Simulation summary

Crystal	Space group	Case	Method	Remark	Surface energy γ [J/m^2]
La2RuFeSi4	Amm2	(010) surface, 8.4 Å film	MACE-MPA-0 (machine-learned potential)	-	1.44
Ni2CuAl2	R3m	(11-20) surface, 9.3 Å film	PBEsol	-	1.76
orthorhombic GdNiO3	Pnma	(1 0 0) surface, 5.5 Å film	r2SCAN	-	1.37
rhombohedral Ag3Cu	R-3m	(11-20) surface, 4.2 Å film	r2SCAN	-	1.15
tetragonal YSc4	I4/mmm	(1 1 0) surface, 4.7 Å film	rev-vdW-DF2	doubtful: it includes the strain energy of another functional's geometry	1.15
cubic ZrRuNiIn	F-43m	(1 1 0) surface, 9.0 Å film	BEEF-vdW	doubtful: it includes the strain energy of another functional's geometry	1.48
trigonal MgYNi2Si2	P-3m1	(11-20) surface, 4.0 Å film	r2SCAN	-	1.47
trigonal La3Bi2Se	P-3m1	(10-10) surface, 11.7 Å film	HSE06	doubtful: it includes the strain energy of another functional's geometry	1.26
Li2ZnSi	P63/mmc	(0001) surface, 12.2 Å film	MS-PBEl	doubtful: it includes the strain energy of another functional's geometry	0.38
tetragonal Nb5Pd2	I4/mmm	(1 0 0) surface, 8.2 Å film	PBEsol	-	2.58
tetragonal Mg2ZnN2	I4/mmm	(1 0 0) surface, 6.3 Å film	HISS	doubtful: it includes the strain energy of another functional's geometry	1.69
CaPdAgZn	R3m	(11-20) surface, 8.8 Å film	r2SCAN	-	0.98
tetragonal CaRh2Ge2	P4/nmm	(1 0 0) surface, 6.3 Å film	PET-OMat-S (machine-learned potential)	-	1.05
monoclinic MgSnFeF6	C2	(1 0 0) surface, 10.5 Å film	HSE06	-	0.31
monoclinic LaAl3O6	C2/c	(0 0 1) surface, 5.4 Å film	r2SCAN+D3(BJ)-ATM	-	1.42
LaCu2SnSb	P4/nmm	(110) surface, 8.8 Å film	PBEsol	doubtful: the cells may differ in a second way, such as a distortion that only some of them made, so their differences needn't come from the stated change	0.95
Mo2RuCu	P4mm	(110) surface, 6.7 Å film	PBEsol	-	2.42
orthorhombic La6ZnGa5	Immm	(0 0 1) surface, 7.9 Å film	PBEsol	-	1.00
trigonal Ta2VO6	P-31m	(11-20) surface, 10.3 Å film	LDA+U	doubtful: it includes the strain energy of another functional's geometry	1.74
orthorhombic Cs2SnBrI3	Immm	(1 0 0) surface, 14.4 Å film	HISS	doubtful: it includes the strain energy of another functional's geometry	0.10
rhombohedral ordered W0.625Mo0.375	R32	(10-10) surface, 4.1 Å film	HISS	doubtful: it includes the strain energy of another functional's geometry	3.81
monoclinic Cd5HgTe6	C2	(1 0 0) surface, 6.9 Å film	Stillinger-Weber (force field)	-	0.59
BaSiO3	P212121	(001) surface, 12.4 Å film	PET-MAD-S 1.6 (machine-learned potential)	-	0.51
trigonal Ba3Sr2In4	P-3m1	(10-11) surface, 9.2 Å film	PBEsol	-	0.57
cubic UNi2Sn	Fm-3m	(1 1 0) surface, 9.0 Å film	PBEsol	-	1.55
Ir3CuZn4	I4/mmm	(100) surface, 10.5 Å film	PET-MAD-S 1.6 (machine-learned potential)	-	1.83
monoclinic MgIn2	Cm	(0 1 0) surface, 10.0 Å film	HSEsol	doubtful: it includes the strain energy of another functional's geometry	0.58
rhombohedral Na4AgI5	R-3m	(11-20) surface, 4.5 Å film	LDA	doubtful: it includes the strain energy of another functional's geometry	0.27
tetragonal Ti4AgZn	P4/mmm	(1 1 0) surface, 6.2 Å film	SevenNet-l3i5 (machine-learned potential)	-	1.35
La2ZnIrO6	P21/c	(010) surface, 8.6 Å film	HSE06	-	1.28
hexagonal BaHfAu2Ga2	P-6m2	(11-20) surface, 6.7 Å film	PET-OMAD-S (machine-learned potential)	-	1.14
tetragonal VMoTaO6	P-421m	(1 0 0) surface, 9.5 Å film	HSE12	doubtful: it includes the strain energy of another functional's geometry	1.35